Calculated properties

PBEsol ΔSCF on r2SCAN+rVV10 geometries run on Co(0001) (clean surface), surface Co atom (bonded to 9 Co, and to Cl of the adsorbate; 0.1 Å above the adsorbate-free surface's top heavy atom; one of 5 alike) beside the adsorbed product of the step TiCl4 → TiCl3* + Cl*, adsorption density 1.19 nm⁻² (remark: its lab check passed, but had no case like this; the product may have lower forms; about the mean of a spin-split line) finished: XPS chemical shift of Co 2p3/2 from the substrate component = -0.21 eV